Computed values

C12H20Cl2PtS2 (space group P2_1/c)
functional: r²SCAN+rVV10
distance between the nearest carbon and hydrogen atoms: 1.09 angstrom
distance between the nearest carbon and sulfur atoms: 1.85 angstrom
distance between the nearest platinum and sulfur atoms: 2.29 angstrom
distance between the nearest platinum and chlorine atoms: 2.32 angstrom

NaSbCO7S (space group P2_1)
functional: r²SCAN
distance between the nearest carbon and oxygen atoms: 1.21 angstrom
distance between the nearest sulfur and oxygen atoms: 1.45 angstrom
distance between the nearest antimony and oxygen atoms: 2.03 angstrom
distance between the nearest sodium and oxygen atoms: 2.23 angstrom

Al3Cu4MgLa2 (space group P-4m2)
functional: r²SCAN
distance between the nearest copper and aluminum atoms: 2.43 angstrom
distance between the nearest magnesium and copper atoms: 2.56 angstrom
distance between the nearest lanthanum and copper atoms: 3.20 angstrom

RuZrSc3 (space group C2/m)
functional: r²SCAN
distance between the nearest zirconium and ruthenium atoms: 2.69 angstrom
distance between the nearest scandium and ruthenium atoms: 2.74 angstrom
distance between the nearest scandium and zirconium atoms: 3.08 angstrom

InRu2Sc3 (space group P4/mmm)
functional: r²SCAN
distance between the nearest scandium and ruthenium atoms: 2.72 angstrom
distance between the nearest scandium and indium atoms: 3.10 angstrom

Y2Au3Zn4Ga (space group P-4m2)
functional: r²SCAN
distance between the nearest gold and zinc atoms: 2.51 angstrom
distance between the nearest zinc and gallium atoms: 2.56 angstrom
distance between the nearest yttrium and zinc atoms: 3.12 angstrom

SnCuLa2Se5 (space group Cmc2_1)
functional: r²SCAN+rVV10
distance between the nearest copper and selenium atoms: 2.38 angstrom
distance between the nearest tin and selenium atoms: 2.73 angstrom
distance between the nearest lanthanum and selenium atoms: 3.00 angstrom

Pd5MgYP2 (space group P4/mmm)
functional: r²SCAN
shortest P–P bond length: 2.21 angstrom
distance between the nearest palladium and phosphorus atoms: 2.37 angstrom
distance between the nearest magnesium and palladium atoms: 2.82 angstrom
shortest Pd–Pd bond length: 2.82 angstrom
distance between the nearest yttrium and palladium atoms: 3.09 angstrom

Zr2VPd4As4 (space group Pm)
functional: r²SCAN
distance between the nearest palladium and arsenic atoms: 2.47 angstrom
distance between the nearest vanadium and arsenic atoms: 2.49 angstrom
distance between the nearest zirconium and arsenic atoms: 2.75 angstrom

InPt4La2Si3 (space group P-4m2)
functional: r²SCAN
distance between the nearest platinum and silicon atoms: 2.39 angstrom
distance between the nearest platinum and indium atoms: 2.64 angstrom
distance between the nearest lanthanum and platinum atoms: 3.27 angstrom

Au2Ga (space group P21/m)
functional: r²SCAN
distance between the nearest gold and gallium atoms: 2.58 angstrom

Rb4CaF5 (space group I4/m)
functional: r²SCAN
distance between the nearest calcium and fluorine atoms: 2.21 angstrom
distance between the nearest rubidium and fluorine atoms: 2.82 angstrom

BaLu2O4 (space group Cmcm)
functional: r²SCAN
distance between the nearest lutetium and oxygen atoms: 2.16 angstrom
distance between the nearest barium and oxygen atoms: 2.60 angstrom

TiNiSi-type NiMnGe
functional: r²SCAN
distance between the nearest nickel and germanium atoms: 2.33 angstrom
distance between the nearest manganese and germanium atoms: 2.56 angstrom

PtCrTi2 (space group P4/mmm)
functional: r²SCAN
distance between the nearest titanium and chromium atoms: 2.62 angstrom
distance between the nearest titanium and platinum atoms: 2.73 angstrom

PuHgCsSe3 (space group Cmcm)
functional: r²SCAN+rVV10
distance between the nearest mercury and selenium atoms: 2.60 angstrom
distance between the nearest plutonium and selenium atoms: 2.95 angstrom
distance between the nearest cesium and selenium atoms: 3.59 angstrom

LaLi2SbSe4 (space group Imma)
functional: r²SCAN+rVV10
distance between the nearest lithium and selenium atoms: 2.80 angstrom
distance between the nearest antimony and selenium atoms: 2.89 angstrom
distance between the nearest lanthanum and selenium atoms: 2.98 angstrom

WCsF6 (space group C2/c)
functional: r²SCAN+U
distance between the nearest tungsten and fluorine atoms: 1.89 angstrom
distance between the nearest cesium and fluorine atoms: 3.07 angstrom

BaAgBiCl6 (space group P-31c)
functional: r²SCAN+rVV10
distance between the nearest bismuth and chlorine atoms: 2.72 angstrom
distance between the nearest silver and chlorine atoms: 2.77 angstrom
distance between the nearest barium and chlorine atoms: 3.06 angstrom

CrIn2TlBr6 (space group P2_1/c)
functional: r²SCAN+U+rVV10
distance between the nearest chromium and bromine atoms: 2.52 angstrom
distance between the nearest indium and bromine atoms: 3.15 angstrom
distance between the nearest thallium and bromine atoms: 3.23 angstrom

Cu6Ba2As3 (space group P-62m)
functional: r²SCAN
distance between the nearest copper and arsenic atoms: 2.38 angstrom
distance between the nearest barium and arsenic atoms: 3.38 angstrom

V5Si (space group Cmmm)
functional: r²SCAN
shortest V–V bond length: 2.51 angstrom
distance between the nearest vanadium and silicon atoms: 2.57 angstrom

Y2TlRbS4 (space group P-6m2)
functional: r²SCAN+rVV10
distance between the nearest yttrium and sulfur atoms: 2.75 angstrom
distance between the nearest thallium and sulfur atoms: 3.22 angstrom
distance between the nearest rubidium and sulfur atoms: 3.29 angstrom

SnNiEr (space group Pnma)
functional: r²SCAN
distance between the nearest nickel and tin atoms: 2.57 angstrom
distance between the nearest erbium and nickel atoms: 2.96 angstrom

LaRh5Ge2 (space group Immm)
functional: r²SCAN
distance between the nearest rhodium and germanium atoms: 2.37 angstrom
distance between the nearest lanthanum and rhodium atoms: 3.21 angstrom

PbLiRbO3 (space group P2_1/m)
functional: r²SCAN
distance between the nearest lithium and oxygen atoms: 1.91 angstrom
distance between the nearest lead and oxygen atoms: 2.11 angstrom
distance between the nearest rubidium and oxygen atoms: 2.94 angstrom

GaFe5 (space group Cmmm)
functional: r²SCAN
shortest Fe–Fe bond length: 2.48 angstrom
distance between the nearest iron and gallium atoms: 2.51 angstrom

Au4Ag2Mg2Ba3 (space group P-3m1)
functional: r²SCAN
distance between the nearest magnesium and gold atoms: 2.67 angstrom
distance between the nearest silver and gold atoms: 2.75 angstrom
distance between the nearest barium and gold atoms: 3.40 angstrom

PuCuKSe2S (space group P2_1/m)
functional: r²SCAN+rVV10
distance between the nearest copper and selenium atoms: 2.45 angstrom
distance between the nearest plutonium and sulfur atoms: 2.74 angstrom
distance between the nearest potassium and sulfur atoms: 3.23 angstrom

Ru3Zr2Hf (space group P4/mmm)
functional: r²SCAN
distance between the nearest hafnium and ruthenium atoms: 2.80 angstrom
distance between the nearest zirconium and ruthenium atoms: 2.82 angstrom

BeTlB3O6 (space group Pna2_1)
functional: r²SCAN
distance between the nearest boron and oxygen atoms: 1.33 angstrom
distance between the nearest beryllium and oxygen atoms: 1.60 angstrom
distance between the nearest thallium and oxygen atoms: 2.62 angstrom

OsRuNd2P2O2 (space group P-4m2)
functional: r²SCAN
distance between the nearest neodymium and oxygen atoms: 2.33 angstrom
distance between the nearest osmium and phosphorus atoms: 2.33 angstrom
distance between the nearest ruthenium and phosphorus atoms: 2.33 angstrom